Calculated properties

Crystal	Space group	Functional	Formation energy [eV per atom]
lithium aluminum diselenide	I4/mcm, #140	PBEsol	-0.96